When Ga5NiLu in P4/mmm, No. 123 is calculated with PBEsol, the formation energy is -0.48 eV per atom.
We ran PET-OMat-S (machine-learned potential) on Ga2Fe3Si4 in Cmcm, No. 63 and found that its formation energy is -0.32 eV per atom.
We ran PBEsol on Fe7Sn in I4/mmm and found that its formation energy is 0.03 eV per atom.
We ran r²SCAN on B8AsP3Sb4 in C2, No. 5 and found that its formation energy is 0.02 eV per atom.
When Mg7S2Se2Te3 in R3m, No. 160 is calculated with r²SCAN, the formation energy is -1.29 eV per atom.
We ran PBE+U on Cr5Fe2Li5O12 in C2, No. 5 and found that its formation energy is -2.20 eV per atom.
When Pt2Re in I41/amd, No. 141 is calculated with r²SCAN (remark: doubtful: it includes the strain energy of another functional's geometry), the formation energy is -0.02 eV per atom.
We ran rev-vdW-DF2 on SnVW2S8 in Imm2, No. 44 and found that its formation energy is -0.70 eV per atom.
We ran SevenNet-0 (machine-learned potential) on V2NbIr3 in P4/mmm and found that its formation energy is -0.50 eV per atom.
We ran PBEsol on Pd3Pt3Lu2 in Pmmm, No. 47 and found that its formation energy is -0.96 eV per atom.
When OsBaGeO6 in P312, No. 149 is calculated with PBEsol, the formation energy is -1.79 eV per atom.
When Zn2Si in Fm-3m, No. 225 is calculated with TM, the formation energy is 0.13 eV per atom.
We ran r²SCAN on ZnPb4SeTe4 in I4/mmm, No. 139 and found that its formation energy is -0.44 eV per atom.
When Bi6RuO12 in R-3, No. 148 is calculated with r²SCAN, the formation energy is -1.25 eV per atom.
When Zr2N2Te in Immm, No. 71 is calculated with LDA (remark: doubtful: it includes the strain energy of another functional's geometry), the formation energy is -1.63 eV per atom.
We ran PBEsol on AgYTeSe in P2/m, No. 10 and found that its formation energy is -1.04 eV per atom.